Computed values

crystal & system & functional & remark & ¹⁷O QCC (C_Q) [MHz] & quadrupole asymmetry parameter η \\
\hline
amorphous InGaZnO$_{4}$ with a low mass density of 5.24 g cm⁻³ & O atom (bonded to 3 In; 3.98 Å from the defect) at an O vacancy holding two H (charge +2; as one H on metal and a hydroxyl; the missing O was bonded to 2 In and 1 Ga; nearest metals Ga at 1.8 Å, In at 2.3 Å, In at 2.4 Å, Ga at 3.2 Å and In at 3.4 Å) & r2SCAN & such values missed their lab check; a learned potential made the glass & 5.64 & 0.47 \\